First-principles data

InGaZnO4 in a low-density amorphous state at 5.53 g/cm³, Ga atom (bonded to 5 O; 3.85 Å from the defect) at an O vacancy holding one H (charge -1; as H on metal; the missing O was bonded to 1 In, 1 Ga and 2 Zn; nearest metals Zn at 1.9 Å, Ga at 1.9 Å, In at 2.3 Å, Zn at 2.4 Å and Ga at 3.5 Å) by HSE06 on r²SCAN geometries (remark: such values missed their lab check; a learned potential made the glass; it may ionize in a larger cell; metals trap two of the electrons, and in HSE06 such forms are almost never as stable as charge +1) => quadrupole coupling C_Q of ⁷¹Ga 8.5 MHz
a-Ga2O3, Ga atom (bonded to 4 O at 1.77 to 2.00 Å), pristine, quenched model 1 by LAK on r²SCAN geometries (remark: such values missed their lab check; a learned potential made the glass; the sign means little, as η is near 1) => quadrupole coupling C_Q of ⁷¹Ga 30.1 MHz